Relaxed structures from a DFT study of the reaction Si-O + H2 → Si-H + H-O of one molecule with one Si-O bond in amorphous La2Si2O7

They can include metastable forms, forms that only their symmetry keeps from distorting, and reference structures, such as a clean host or a free molecule. Many lattices were held, and may come from another functional. Learned potentials proposed many of the starting structures, and made any amorphous part.

A cell of the film with the gas or its products, at a minimum along the reaction's path (2 H, 20 La, 70 O and 20 Si atoms), relaxed in r2SCAN+rVV10:
112
Lattice="11.6534 -0.298 -0.0912 -0.302 11.5676 0.1782 -0.0929 0.1776 11.7196" pbc="T T T"
La 6.506 5.576 0.138
O 1.112 7.432 0.11
O 1.352 2.275 0.36
O 4.771 3.479 0.407
La 8.298 2.063 0.701
Si 0.348 3.48 0.708
La 9.206 8.73 0.731
O 9.868 11.146 1.135
O 10.702 6 1.173
O 5.435 8.018 1.309
La 3.087 7.377 1.514
O 3.627 11.127 1.607
O 6.163 1.46 1.668
Si 5.521 2.931 1.714
O 6.817 3.931 1.871
H 2.437 1.965 1.985
O 7.472 6.647 2.169
O 0.258 3.848 2.318
O 7.591 9.261 2.346
H 3.024 2.206 2.389
O 3.894 5.49 2.446
Si 10.031 0.001 2.528
Si 6.549 7.996 2.493
Si 10.966 6.473 2.724
O 8.525 0.518 2.785
O 11.076 1.251 2.785
O 9.257 3.17 2.76
O 10.308 7.966 2.797
O 2.793 9.106 3.106
Si 3.104 10.704 3.079
Si 10.761 2.822 3.164
O 4.741 3.031 3.153
O 0.893 6.937 3.234
O 1.621 11.368 3.308
Si 4.191 4.529 3.69
La 7.909 4.871 3.727
O 10.229 10.435 3.724
O 10.328 5.458 3.795
La 6.473 0.761 4.026
O 6.166 8.022 4.077
La 0.552 9.415 4.096
O 4.085 11.241 4.225
La 1.778 1.659 4.536
O 2.831 4.078 4.504
La 8.57 9.003 4.608
O 11.274 2.908 4.709
O 5.362 5.088 4.661
La 0.892 5.274 5.122
O 7.159 2.57 5.458
O 8.212 6.752 5.544
O 10.603 8.485 5.723
O 8.077 11.158 5.678
O 3.449 1.661 5.967
O 0.97 10.95 5.977
O 8.765 4.361 6.148
La 5.731 7.029 6.233
O 3.361 6.135 6.428
O 1.243 7.647 6.375
O 5.693 11.211 6.402
La 9.618 1.447 6.602
Si 9.067 5.898 6.62
O 10.723 6.043 6.573
O 3.683 8.709 6.644
Si 7.393 3.542 6.752
Si 11.341 7.565 6.791
O 0.604 1.535 6.875
La 4.02 3.711 6.903
Si 7.105 10.689 6.921
La 3.48 11.084 6.941
O 1.561 3.946 7.089
O 6.263 4.612 7.12
Si 2.756 7.481 7.06
O 7.307 9.096 7.161
Si 0.282 11.434 7.386
O 10.376 10.982 7.669
Si 0.69 2.866 7.901
O 7.956 0.01 8.022
O 8.067 2.744 7.967
O 10.794 2.993 7.973
O 8.658 6.217 8.134
O 11.245 8.095 8.268
O 1.343 11.003 8.53
O 4.466 2.024 8.727
O 5.204 7.207 8.727
O 2.586 7.333 8.716
La 8.981 8.494 9.044
O 3.703 4.904 9.126
O 4.715 10.872 9.085
O 1.221 2.342 9.321
Si 3.907 6.476 9.401
La 9.415 4.217 9.547
Si 5.022 0.779 9.575
Si 7.9 0.217 9.662
La 1.035 9.184 10.086
O 6.541 1.002 10.172
O 9.116 1.126 10.181
O 10.662 6.156 10.289
O 7.575 10.269 10.424
La 5.516 8.95 10.509
La 3.043 3.158 10.591
O 10.487 9.524 10.613
La 11.401 0.536 10.782
O 3.957 0.744 10.847
O 7.645 7.665 10.916
O 4.087 6.788 10.989
O 7.788 4.128 11.061
O 3.337 9.59 11.317
O 1.337 11.129 11.649
O 10.483 2.973 11.667
O 0.859 5.022 11.727
Si -0.057 6.412 11.665
Si 2.932 11.076 11.851

A cell of the film with the gas or its products, at a minimum along the reaction's path (2 H, 20 La, 70 O and 20 Si atoms), relaxed in r2SCAN+rVV10:
112
Lattice="11.6534 -0.298 -0.0912 -0.302 11.5676 0.1782 -0.0929 0.1776 11.7196" pbc="T T T"
O 10.599 2.763 0.012
O 0.89 4.906 0.097
O 1.013 7.487 0.128
La 6.558 5.58 0.177
O 1.413 2.346 0.504
O 4.554 4.058 0.567
La 9.196 8.721 0.739
La 8.211 2.06 0.785
Si 0.35 3.516 0.788
H 4.117 1.916 0.978
H 4.091 4.696 1.239
O 10.604 6.066 1.205
O 9.92 11.043 1.201
O 5.39 7.984 1.362
La 3.017 7.435 1.49
O 3.703 10.955 1.573
Si 5.2 2.759 1.655
O 6.176 1.417 1.759
O 6.587 3.806 1.873
O 7.423 6.609 2.224
O 0.212 3.887 2.402
O 3.675 5.443 2.444
O 7.571 9.227 2.367
Si 6.516 7.978 2.536
Si 10.049 -0.026 2.567
O 11.065 1.259 2.74
O 8.538 0.476 2.797
O 9.2 3.149 2.774
Si 10.874 6.491 2.773
O 10.245 8 2.854
O 4.431 2.973 3.121
Si 3.108 10.674 3.053
Si 10.705 2.801 3.188
O 2.771 9.082 3.16
O 1.64 11.389 3.177
O 0.803 6.946 3.28
Si 4.068 4.495 3.703
La 7.76 4.779 3.728
O 10.223 5.458 3.816
O 10.244 10.471 3.827
La 6.496 0.693 4.031
O 6.139 8.027 4.121
La 0.54 9.434 4.103
O 4.041 11.252 4.221
La 1.913 1.68 4.404
O 2.744 4.122 4.596
O 5.305 5.067 4.564
La 8.577 8.958 4.625
O 11.188 2.849 4.742
La 0.764 5.237 5.138
O 7.15 2.53 5.422
O 8.163 6.719 5.568
O 10.636 8.449 5.73
O 8.085 11.106 5.699
O 3.472 1.678 5.932
O 1.032 11.011 5.902
O 8.738 4.316 6.133
La 5.718 7.012 6.274
O 1.24 7.557 6.437
O 5.713 11.172 6.418
O 3.428 6.108 6.512
La 9.658 1.416 6.565
Si 9.02 5.849 6.626
O 10.675 6.012 6.593
Si 7.372 3.484 6.734
O 3.651 8.683 6.719
Si 11.332 7.517 6.812
O 0.692 1.572 6.888
La 3.491 11.07 6.906
La 3.96 3.695 6.975
Si 7.121 10.651 6.954
O 6.225 4.554 7.058
Si 2.753 7.428 7.129
O 1.51 4.016 7.177
O 7.3 9.055 7.205
Si 0.341 11.469 7.325
O 10.433 10.99 7.564
O 8.045 2.698 7.954
Si 0.695 2.869 7.953
O 10.777 2.918 8.027
O 8.004 -0.042 8.05
O 8.61 6.138 8.149
O 11.211 8.043 8.289
O 1.388 10.969 8.457
O 4.468 1.932 8.699
O 5.196 7.122 8.784
O 2.573 7.261 8.78
O 4.773 10.786 9.042
La 8.96 8.42 9.075
O 3.704 4.822 9.258
O 1.237 2.357 9.383
Si 5.059 0.69 9.525
Si 3.89 6.409 9.477
La 9.389 4.146 9.568
Si 7.926 0.177 9.691
La 0.997 9.204 10.057
O 6.552 0.971 10.152
O 9.122 1.095 10.242
O 10.571 6.141 10.328
La 5.5 8.9 10.501
O 7.57 10.236 10.467
O 10.467 9.532 10.603
La 3.076 2.991 10.684
O 4.004 0.618 10.796
La 11.393 0.572 10.911
O 7.644 7.646 10.935
O 4.069 6.801 11.046
O 7.748 4.079 11.084
O 3.284 9.51 11.271
O 1.361 11.153 11.642
Si -0.142 6.447 11.705
Si 2.95 11.003 11.829

A cell of the film after the reaction (2 H, 20 La, 70 O and 20 Si atoms), relaxed in r2SCAN+rVV10:
112
Lattice="11.6534 -0.298 -0.0912 -0.302 11.5676 0.1782 -0.0929 0.1776 11.7196" pbc="T T T"
O 10.598 2.706 0.035
La 6.534 5.598 0.102
O 1.011 7.473 0.128
Si 3.003 10.88 0.146
H 5.213 2.25 0.176
O 1.452 2.368 0.498
O 4.356 4.16 0.659
La 9.185 8.71 0.744
La 8.174 2.039 0.786
Si 0.349 3.5 0.79
O 10.583 6.092 1.21
O 9.956 11.009 1.212
H 3.894 4.763 1.316
O 5.397 7.954 1.352
La 3.01 7.445 1.49
Si 5.309 2.864 1.576
O 3.649 11.171 1.597
O 6.604 3.905 1.791
O 6.177 1.499 2.015
O 7.447 6.594 2.179
O 0.191 3.892 2.398
O 7.552 9.212 2.385
Si 6.523 7.939 2.526
Si 10.06 -0.038 2.568
O 3.546 5.539 2.613
O 11.056 1.263 2.742
O 8.542 0.444 2.775
O 9.172 3.139 2.777
Si 10.85 6.503 2.781
O 4.284 2.967 2.897
O 10.219 8.009 2.872
O 2.748 9.144 3.056
Si 3.088 10.739 3.059
Si 10.683 2.802 3.186
O 1.611 11.421 3.241
O 0.776 6.967 3.286
Si 4.008 4.418 3.681
La 7.748 4.792 3.721
O 10.208 5.452 3.81
O 10.253 10.478 3.852
La 6.51 0.631 4.094
O 6.145 7.927 4.111
La 0.54 9.434 4.107
O 4.038 11.205 4.257
La 1.819 1.662 4.49
O 5.298 4.859 4.548
O 2.725 4.003 4.617
La 8.582 8.946 4.631
O 11.172 2.854 4.739
La 0.789 5.233 5.097
O 7.154 2.462 5.509
O 8.177 6.695 5.567
O 10.628 8.434 5.733
O 8.101 11.078 5.743
O 3.466 1.635 5.959
O 1.001 10.967 5.953
O 8.743 4.288 6.12
La 5.739 6.993 6.289
O 1.246 7.545 6.385
O 3.433 6.089 6.465
O 5.71 11.059 6.455
La 9.633 1.41 6.61
Si 9.041 5.818 6.616
O 10.695 5.989 6.578
O 3.665 8.66 6.657
Si 7.381 3.481 6.765
Si 11.346 7.498 6.798
O 0.668 1.551 6.9
La 3.983 3.671 6.929
La 3.483 11.04 6.915
Si 7.138 10.604 6.991
O 6.243 4.571 7.059
Si 2.759 7.416 7.071
O 1.516 3.995 7.154
O 7.347 9.013 7.241
Si 0.322 11.448 7.371
O 10.418 10.983 7.636
O 8.057 2.732 8.009
Si 0.7 2.865 7.95
O 10.784 2.913 8.042
O 7.973 -0.044 8.08
O 8.636 6.1 8.141
O 11.257 8.021 8.279
O 1.383 10.977 8.502
O 4.514 1.975 8.719
O 2.576 7.276 8.724
O 5.207 7.158 8.763
La 8.995 8.365 9.093
O 4.718 10.799 9.077
O 3.729 4.861 9.215
O 1.256 2.366 9.379
Si 3.891 6.449 9.437
Si 5.028 0.707 9.556
La 9.41 4.143 9.591
Si 7.91 0.149 9.723
La 1.007 9.198 10.075
O 6.524 0.905 10.217
O 9.097 1.076 10.277
O 10.527 6.198 10.338
La 5.488 8.928 10.516
O 7.581 10.204 10.486
La 3.094 3.078 10.642
O 10.475 9.499 10.61
O 3.908 0.665 10.777
La 11.392 0.568 10.906
O 7.631 7.628 10.93
O 4.04 6.854 11.003
O 7.766 4.08 11.084
O 3.303 9.56 11.367
Si -0.173 6.461 11.706
O 1.315 11.128 11.683
O 0.731 5.075 11.785

A cell of the film with the gas or its products, at a minimum along the reaction's path (2 H, 20 La, 70 O and 20 Si atoms), relaxed in r2SCAN+rVV10:
112
Lattice="11.8146 0.2902 0.0813 0.3112 12.132 0.1225 0.0809 0.1179 11.0929" pbc="T T T"
Si 0.444 2.472 0.071
O 7.117 2.42 0.203
O 6.519 8.3 0.315
O 3.89 8.58 0.293
La 8.417 6.844 0.432
Si 5.136 7.496 0.585
O 10.916 11.2 0.702
O 11.086 1.887 0.813
O 9.87 8.818 0.822
La 3.358 3.09 0.955
Si 3.52 10.023 1.048
O 0.98 3.541 1.153
O 4.895 10.811 1.305
O 7.861 11.742 1.412
O 7.346 4.886 1.452
La 0.518 5.787 1.49
Si 6.965 3.314 1.59
O 5.444 2.906 1.962
La 0.841 11.958 1.996
O 3.119 5.189 2.155
O 5.014 7.178 2.186
O 2.965 1.144 2.545
O 2.77 9.712 2.48
La 5.695 0.363 2.57
O 1.227 7.531 2.619
O 8.248 7.49 2.71
La 9.55 10.468 2.679
O 7.945 2.805 2.808
Si 4.124 6.067 3.033
O 10.104 0.381 3.122
O 10.651 5.704 3.232
O 11.966 10.183 3.188
Si 1.455 8.952 3.265
O 6.861 9.799 3.324
La 7.843 5.372 3.805
Si 7.555 8.442 3.825
H 5.354 2.626 3.853
O 5.255 5.162 3.878
Si 2.816 0.464 4.023
O 3.503 6.989 4.184
O 4.415 11.6 4.317
O 1.685 11.882 4.277
H 5.623 2.234 4.431
La 4.655 9.149 4.358
O 6.998 0.396 4.549
La 9.187 1.716 4.551
O 6.606 7.535 4.721
O 8.921 9.014 4.674
Si 10.88 5.631 4.831
O 1.994 8.959 4.81
O 2.807 1.569 5.24
O 0.515 4.856 5.309
O 9.571 4.77 5.355
Si 5.221 4.891 5.514
O 10.81 7.199 5.472
O 4.135 3.696 5.71
O 6.743 4.43 5.827
Si 9.717 8.316 5.909
Si 6.523 0.546 6.095
La 2.321 6.803 6.173
Si 3.826 2.236 6.299
La 0.973 10.502 6.277
O 5.139 1.296 6.474
O 4.644 6.001 6.518
O 10.773 12.208 6.459
O 4.661 9.346 6.649
O 7.828 1.27 6.739
O 10.388 2.623 6.793
O 8.637 7.491 6.799
O 10.393 9.437 6.832
O 6.694 11.157 6.89
La 0.755 3.404 7.18
O 1.169 8.323 7.436
Si 10.863 1.211 7.466
O 0.627 1.044 7.645
La 8.384 3.884 7.555
O 3.059 2.438 7.692
Si 5.683 10.026 7.654
La 9.051 11.214 7.872
O 1.318 5.472 8.056
O 2.311 10.847 8.063
Si 7.843 7.627 8.223
O 6.884 8.984 8.197
O 10.434 5.14 8.278
O 7.227 6.179 8.524
La 11.21 7.479 8.611
O 3.288 6.912 8.721
O 10.031 0.768 8.773
La 5.09 5.263 8.81
O 6.364 3.211 8.861
O 5.073 10.708 8.99
La 2.866 0.478 9.098
O 8.96 7.958 9.345
Si 2.2 5.875 9.389
La 2.298 9.055 9.397
O 7.116 0.67 9.547
O 9.208 3.493 9.847
Si 10.434 4.518 9.792
O 11.61 9.541 9.821
O 11.85 3.638 9.862
Si 6.286 2.015 9.952
O 2.955 4.613 10.03
O 9.174 10.703 10.108
O 1.209 6.778 10.309
O 4.779 1.672 10.446
O 5.201 6.282 10.832
La 6.792 10.672 10.785
O 1.78 1.618 10.851
O 10.492 5.731 10.871
Si 10.499 10.056 10.861
La 9.199 1.127 10.972
O 2.537 10.875 11.179

A cell of the film with the gas or its products, at a minimum along the reaction's path (2 H, 20 La, 70 O and 20 Si atoms), relaxed in r2SCAN+rVV10:
112
Lattice="11.8146 0.2902 0.0813 0.3112 12.132 0.1225 0.0809 0.1179 11.0929" pbc="T T T"
O 7.072 2.416 0.265
La 8.361 6.761 0.346
O 6.53 8.29 0.321
O 3.924 8.661 0.293
Si 5.121 7.522 0.574
O 10.955 11.243 0.727
O 11.136 1.983 0.789
O 9.94 8.833 0.804
La 3.334 3.191 0.914
O 0.97 3.78 0.899
Si 3.557 10.124 1.013
O 4.926 10.935 1.268
O 7.976 11.765 1.428
O 7.229 4.847 1.474
La 0.488 5.937 1.462
Si 6.878 3.272 1.676
La 0.832 12.08 2.036
O 5.397 2.753 2.102
O 3.131 5.21 2.113
O 4.987 7.206 2.182
O 2.807 9.856 2.449
La 5.856 0.29 2.638
O 2.005 1.845 2.592
O 8.319 7.4 2.594
O 1.277 7.678 2.579
La 9.648 10.488 2.68
O 7.941 2.814 2.852
Si 4.151 6.037 3.011
O 10.137 0.465 3.166
O 7.067 9.764 3.183
O 10.707 5.799 3.278
Si 1.551 9.068 3.272
O 12.062 10.323 3.346
Si 7.691 8.392 3.708
O 5.326 5.154 3.803
La 7.971 5.348 3.758
H 3.926 1.138 3.865
Si 2.464 1.248 4.006
O 3.499 6.884 4.197
La 4.778 8.933 4.363
O 4.951 11.199 4.409
O 1.904 12.062 4.412
O 7.005 0.525 4.63
La 9.186 1.762 4.628
O 6.734 7.513 4.632
O 9.066 8.897 4.571
O 2.14 9.003 4.797
Si 10.954 5.641 4.867
H 4.396 11.592 5.093
O 9.679 4.713 5.341
O 0.61 4.888 5.302
O 2.465 2.128 5.412
O 4.808 3.198 5.374
Si 5.335 4.727 5.398
O 10.875 7.172 5.606
O 6.898 4.637 5.806
Si 9.748 8.307 5.923
La 2.265 6.809 6.142
Si 6.427 0.546 6.152
La 1.028 10.554 6.224
Si 3.875 2.284 6.286
O 4.415 5.544 6.429
O 4.84 0.949 6.462
O 10.806 12.266 6.514
O 4.741 9.249 6.69
O 7.659 1.357 6.845
O 10.426 2.66 6.848
O 8.61 7.526 6.78
O 10.365 9.479 6.822
O 6.742 11.134 6.913
La 0.835 3.436 7.174
O 1.194 8.41 7.406
Si 10.917 1.262 7.528
La 8.405 3.938 7.571
O 0.687 1.097 7.699
O 3.297 2.731 7.707
Si 5.723 10.01 7.679
La 9.067 11.281 7.897
O 2.408 10.929 7.973
O 1.275 5.541 8.075
Si 7.866 7.647 8.229
O 10.385 5.232 8.261
O 6.939 9.018 8.263
O 7.203 6.224 8.548
O 3.319 6.938 8.615
La 11.252 7.558 8.644
O 10.059 0.834 8.822
La 5.069 5.215 8.774
O 6.42 3.232 8.883
O 5.098 10.703 9.007
La 2.944 0.556 9.064
O 8.993 7.956 9.346
La 2.403 9.134 9.316
Si 2.227 5.95 9.356
O 7.11 0.679 9.607
O 11.801 3.636 9.745
Si 10.437 4.588 9.76
O 11.678 9.632 9.812
O 9.174 3.613 9.9
Si 6.291 2.041 9.978
O 2.981 4.679 9.977
O 9.222 10.732 10.111
O 1.297 6.895 10.295
O 4.753 1.763 10.404
O 1.818 1.732 10.772
O 10.55 5.804 10.84
O 5.152 6.318 10.809
La 6.859 10.653 10.805
Si 10.556 10.098 10.865
La 9.22 1.2 11.012
Si 0.544 2.684 11.074
O 2.609 10.975 11.106

A cell of the film after the reaction (2 H, 20 La, 70 O and 20 Si atoms), relaxed in r2SCAN+rVV10:
112
Lattice="11.8146 0.2902 0.0813 0.3112 12.132 0.1225 0.0809 0.1179 11.0929" pbc="T T T"
O 7.076 2.404 0.27
La 8.316 6.717 0.314
O 6.538 8.305 0.342
O 3.924 8.642 0.29
Si 5.135 7.525 0.586
O 10.976 11.256 0.727
O 11.128 1.996 0.811
O 9.969 8.845 0.811
La 3.328 3.209 0.932
O 0.96 3.811 0.9
Si 3.563 10.11 1.005
O 4.93 10.934 1.214
O 7.99 11.748 1.433
O 7.232 4.825 1.479
La 0.456 5.968 1.469
Si 6.876 3.253 1.684
La 0.854 12.091 2.03
O 5.392 2.742 2.102
O 3.142 5.224 2.118
O 5.004 7.208 2.193
O 2.824 9.834 2.441
La 5.828 0.257 2.625
O 1.943 1.901 2.63
O 8.316 7.385 2.553
O 1.253 7.678 2.631
La 9.674 10.485 2.677
O 7.937 2.798 2.863
Si 4.163 6.043 3.02
O 10.146 0.46 3.189
O 7.08 9.754 3.232
O 10.696 5.818 3.307
Si 1.575 9.075 3.29
O 0.288 10.067 3.286
Si 7.726 8.368 3.693
H 3.96 1.276 3.823
O 5.332 5.152 3.811
La 7.997 5.335 3.755
Si 2.496 1.311 4.01
O 3.512 6.895 4.203
O 4.764 11.166 4.249
La 4.838 8.902 4.427
H 3.814 11.371 4.363
O 2.075 12.032 4.396
O 9.116 8.854 4.539
O 6.927 0.495 4.63
La 9.152 1.735 4.638
O 6.793 7.476 4.633
O 2.174 9.021 4.812
Si 10.964 5.648 4.892
O 0.624 4.889 5.307
O 2.463 2.145 5.437
O 4.803 3.211 5.411
Si 5.35 4.732 5.408
O 9.688 4.726 5.368
O 10.902 7.17 5.653
O 6.916 4.624 5.803
Si 9.765 8.309 5.925
La 2.275 6.817 6.148
Si 6.387 0.527 6.162
La 1.058 10.57 6.229
Si 3.871 2.292 6.32
O 4.449 5.575 6.436
O 4.829 0.964 6.517
O 10.817 12.263 6.514
O 4.736 9.191 6.747
O 7.653 1.315 6.83
O 10.416 2.657 6.843
O 8.61 7.551 6.78
O 10.368 9.495 6.812
O 6.71 11.108 6.905
La 0.823 3.447 7.186
O 1.205 8.421 7.406
Si 10.916 1.263 7.527
La 8.416 3.944 7.573
O 0.684 1.105 7.703
O 3.281 2.75 7.733
Si 5.71 9.997 7.706
La 9.062 11.284 7.892
O 2.411 10.944 7.99
O 1.289 5.545 8.088
Si 7.877 7.658 8.234
O 10.401 5.232 8.268
O 6.948 9.028 8.293
O 7.218 6.23 8.554
O 3.33 6.94 8.635
La 11.263 7.567 8.648
O 10.05 0.842 8.818
La 5.076 5.217 8.783
O 6.431 3.235 8.886
O 5.087 10.698 9.027
La 2.946 0.566 9.082
La 2.417 9.139 9.316
Si 2.235 5.957 9.373
O 9.007 7.959 9.35
O 7.107 0.679 9.606
O 11.799 3.633 9.759
Si 10.441 4.594 9.77
O 11.695 9.641 9.809
O 9.169 3.63 9.91
Si 6.292 2.043 9.98
O 2.996 4.693 10.002
O 9.245 10.742 10.109
O 1.299 6.902 10.305
O 4.751 1.782 10.405
O 1.811 1.735 10.811
O 10.546 5.813 10.847
O 5.214 6.317 10.821
La 6.882 10.649 10.797
Si 10.577 10.106 10.866
La 9.223 1.197 11.012
Si 0.538 2.698 11.098
O 2.599 10.965 11.114

A cell of the film after the reaction (2 H, 20 La, 70 O and 20 Si atoms), relaxed in r2SCAN+rVV10:
112
Lattice="11.6534 -0.298 -0.0912 -0.302 11.5676 0.1782 -0.0929 0.1776 11.7196" pbc="T T T"
O 10.693 2.637 0.071
O 1.059 4.669 0.088
La 6.531 5.52 0.148
O 1.178 7.244 0.136
O 0.991 10.335 0.335
O 4.825 3.503 0.381
O 1.496 2.141 0.566
La 9.167 8.752 0.742
La 8.328 2.03 0.759
Si 0.462 3.335 0.846
O 9.798 11.178 1.123
O 10.769 5.831 1.189
O 3.429 11.258 1.31
O 5.415 8.087 1.359
La 3.086 7.339 1.534
O 6.165 1.434 1.649
Si 5.491 2.891 1.71
O 6.783 3.883 1.96
O 7.455 6.647 2.165
O 0.342 3.777 2.436
O 7.576 9.258 2.429
Si 10.019 -0.015 2.534
O 3.916 5.495 2.508
Si 6.537 7.988 2.533
Si 11.018 6.439 2.701
O 10.363 7.929 2.688
O 8.531 0.534 2.808
O 11.079 1.205 2.834
O 9.298 3.163 2.804
O 2.806 9.23 2.919
Si 3.098 10.833 2.863
O 4.559 2.952 3.062
Si 10.787 2.772 3.229
O 0.942 6.93 3.231
O 1.639 11.486 3.236
Si 4.197 4.471 3.701
La 7.928 4.878 3.734
O 10.224 10.378 3.675
O 10.365 5.468 3.808
O 4.146 11.357 3.938
La 6.486 0.74 4.04
La 0.612 9.462 3.985
O 6.169 7.938 4.119
La 1.953 1.671 4.541
O 2.854 4.067 4.568
La 8.613 8.946 4.629
O 5.407 4.941 4.67
O 11.286 2.856 4.774
La 0.889 5.245 5.133
O 7.148 2.493 5.519
O 10.726 8.392 5.545
O 8.241 6.725 5.644
O 8.019 11.099 5.606
O 3.583 1.617 6.02
O 1.137 10.931 6.016
O 8.766 4.299 6.097
La 5.766 7.008 6.279
O 5.651 11.127 6.448
La 9.659 1.42 6.533
O 3.468 6.18 6.479
O 1.273 7.564 6.456
O 10.735 5.986 6.553
Si 9.094 5.797 6.661
Si 11.338 7.516 6.716
Si 7.421 3.495 6.775
O 3.64 8.786 6.786
O 0.716 1.52 6.933
Si 7.103 10.633 6.884
La 4.078 3.725 6.951
O 1.637 3.945 7.102
Si 2.788 7.485 7.136
O 7.298 9.036 7.108
O 6.31 4.585 7.155
La 3.53 11.146 7.231
Si 0.305 11.414 7.343
O 10.377 10.934 7.378
O 10.81 3.054 7.793
Si 0.703 2.901 7.892
O 8.027 -0.076 7.962
O 8.134 2.716 7.979
O 8.71 6.018 8.199
O 11.066 8.078 8.159
O 1.198 10.97 8.648
O 4.532 2.029 8.803
O 5.233 7.231 8.78
O 2.605 7.272 8.785
La 8.806 8.344 9.045
O 3.776 4.88 9.194
O 1.108 2.483 9.389
O 4.812 11.017 9.392
Si 3.959 6.458 9.461
H 2.263 0.176 9.602
Si 8.097 0.185 9.591
La 9.527 4.045 9.581
Si 5.289 0.971 9.77
O 9.428 1 9.976
O 6.893 1.187 10.088
La 0.797 8.857 10.075
O 10.85 5.986 10.263
O 7.586 10.287 10.439
O 2.65 0.493 10.479
O 10.315 9.279 10.543
La 3.06 3.078 10.639
La 5.454 9.007 10.648
La 11.535 0.481 10.911
O 4.15 6.773 11.049
O 7.581 7.649 10.96
H 4.788 1.202 11.14
O 7.902 4.101 11.146
O 3.121 9.489 11.214
Si 0.03 6.214 11.709
Si 2.46 10.845 11.806

A cell of the film with the gas or its products, at a minimum along the reaction's path (2 H, 20 La, 70 O and 20 Si atoms), relaxed in r2SCAN+rVV10:
112
Lattice="11.8269 -0.1896 -0.4347 -0.1991 11.0832 0.3887 -0.4164 0.3654 11.9932" pbc="T T T"
La 5.809 4.234 0.077
O 10.488 5.755 0.456
O 3.487 3.709 0.707
O 0.664 3.971 0.786
O 4.814 6.444 0.875
La 11.498 1.147 1.223
La 7.741 9.962 1.286
O 1.592 0.071 1.628
Si 2.132 3.892 1.57
O 9.817 8.276 1.641
O 6.434 2.604 1.73
O 8.674 0.989 1.758
La 3.981 1.261 1.826
O 7.004 7.708 1.815
O 1.039 8.471 2.096
La 8.793 6.074 2.2
Si 5.712 6.825 2.198
O 1.908 2.427 2.259
Si 7.813 2.138 2.495
O 8.884 3.469 2.646
O 6.26 5.376 2.672
O 3.325 9.84 2.679
O 5.851 10.232 2.701
O 2.112 4.982 2.766
Si 1.658 9.798 2.816
O 10.917 10.36 2.962
O 4.676 7.681 3.102
Si 10.102 8.955 3.099
O 11.353 2.398 3.227
Si 4.692 9.294 3.345
O 10.803 5.082 3.365
Si 10.279 3.54 3.596
O 8.637 9.434 3.626
La 0.999 6.783 3.756
O 4.164 2.273 3.885
O 7.374 1.783 4.032
H 7.044 8.131 4.003
O 10.87 7.942 4.123
H 6.442 8.004 4.426
O 1.45 9.686 4.431
La 2.027 3.014 4.579
La 5.794 3.827 4.588
O 8.485 6.361 4.738
O 4.766 9.601 4.929
La 7.058 10.508 5.048
O 9.879 3.468 5.154
O 3.653 4.533 5.469
La 11.046 10.303 5.544
O 2.703 7.085 5.591
O 1.107 5.103 5.773
La 10.481 5.592 6.016
O 6.115 6.015 5.986
Si 7.58 6.739 6.042
Si 2.627 5.576 6.182
O 8.98 10.926 6.243
La 2.903 9.378 6.281
O 11.557 1.253 6.542
O 7.265 8.309 6.494
O 7.243 3.388 6.589
La 9.232 1.947 6.836
O 2.22 2.247 6.8
O 6.815 0.172 7.182
O 8.502 6.175 7.31
O 10.434 8.888 7.303
O 1.232 10.656 7.371
Si 1.234 1.129 7.475
O 3.904 11.047 7.571
Si 5.401 0.645 7.765
O 5.236 2.318 7.756
O 3.011 5.502 7.779
O 10.358 3.907 7.946
Si 6.529 3.335 8.013
La 5.133 6.845 7.984
O -0.106 6.863 8.258
La 8.327 9.477 8.313
O 3.277 8.338 8.435
Si 11.106 8.025 8.484
O 6.099 4.709 8.726
O 9.611 0.341 8.768
La 3.045 3.25 8.782
O 1.762 1.204 9.027
O 7.598 2.541 9.043
Si 11.346 3.678 9.2
O 6.942 7.665 9.328
O 5.195 0.336 9.384
O 1.06 4.322 9.521
La 8.448 5.618 9.599
O 9.888 7.724 9.557
O 11.32 2.146 9.748
La 1.81 6.71 9.666
O 0.463 8.921 9.802
La 2.656 10.187 9.817
Si 10.309 0.908 10.082
O 10.586 4.625 10.353
O 4.234 6.319 10.395
O 4.681 2.763 10.526
Si 7.761 2.378 10.702
Si 5.108 1.219 10.769
Si 6.931 8.005 10.942
O 9.194 1.706 11.039
O 7.982 9.2 11.196
O 6.689 1.249 11.262
O 7.579 3.849 11.276
O 2.791 8.361 11.311
O 5.422 8.606 11.252
Si 4.163 7.576 11.448
O 10.751 10.954 11.514
O 7.206 6.539 11.605
O 0.455 6.719 11.642
O 4.086 0.447 11.7
Si 11.261 5.384 11.663
La 10.917 8.566 11.699
